{"compound": "Ru(0001) surface covered by a quarter monolayer of oxygen on hcp sites in a (2×2) pattern", "system": "reaction MoCl5 → MoCl4* + Cl* at a full inhibitor layer of aniline (bound by aniline → C6H6N* + ½ H2; 4.0 per nm²), less one molecule per cell,, in-plane cell area 1.76 nm², pressure of the gas 10 Pa", "method": "transition-state theory on rev-vdW-DF2//r2SCAN+rVV10", "remark": "not checked against measurements; with estimated vibrations", "activation energy of the reaction from the adsorbed state, from the local Arrhenius slope at 400 °C [eV]": 0.80, "base-10 logarithm of the unimolecular rate constant from the adsorbed state in s⁻¹ at 400 °C": 7.2, "log10(k_rev/s⁻¹) at 400 °C": 12.2, "log₁₀ of the forward reaction rate per surface site (s⁻¹) at 400 °C, back reaction ignored": 4.1}
{"compound": "TiN (100), bare", "system": "reaction RuCpEt(CO)2 → Ru(C5H5)(CO)2* + Et* (RuCpEt(CO)2 = dicarbonyl(cyclopentadienyl)(ethyl)ruthenium) at a full inhibitor layer of acetylacetone (enol) (bound by Hacac → C5H7O2* + ½ H2; 3.4 per nm²), less one molecule per cell,, in-plane cell area 1.78 nm², pressure of the gas 10 Pa", "method": "transition-state theory on rev-vdW-DF2//r2SCAN+rVV10", "remark": "not checked against measurements; its electronic state is in doubt; with estimated vibrations", "activation energy of the reaction from the adsorbed state, from the local Arrhenius slope at 250 °C [eV]": 1.20, "base-10 logarithm of the unimolecular rate constant from the adsorbed state in s⁻¹ at 250 °C": 2.2, "log10(k_rev/s⁻¹) at 250 °C": 0.8, "log₁₀ of the forward reaction rate per surface site (s⁻¹) at 250 °C, back reaction ignored": -9.5}